{"formula": "gaseous LaEt2(NH2)", "case": "name: amidodiethyllanthanum", "xc": "ωB97M-V//ωB97X-D3(BJ)", "C 2p AO contribution to the ionized MO (vertical ionization) [%]": 67, "La 5d AO contribution to the ionized MO (vertical ionization) [%]": 15, "H 1s AO contribution to the ionized MO (vertical ionization) [%]": 8, "root-mean-square orbital radius r_rms of the electron removed by vertical ionization [angstrom]": 1.7}